Computed values

Compound & Case & Method & Remark & O-O bond length [Å] & Highest harmonic wavenumber of the defect's atoms, with the host held [cm-1] & Mean Bader charge of that O [e] \\
\hline
interstitial O in amorphous In-Ga-Zn oxide (In:Ga:Zn = 1:2:1) & charge 0, as a peroxide ion, with O bonded to In at 2.11 Å, In at 2.21 Å, and O bonded to Zn at 2.03 Å, Zn at 2.21 Å, In at 2.25 Å & DFT (r2SCAN) & a learned potential made the glass & 1.464 & 912 & -0.69 \\